Computed values

| Crystal | Symmetry | Functional | Result |
|---|---|---|---|
| tetragonal Ga4Co3Mn | #123 | DFT-LDA | net magnetization 0.3 Bohr magnetons per atom |
| Sc3InN4 | Pm-3m | WC+SOC | calculated minimum direct energy gap 0.670 eV |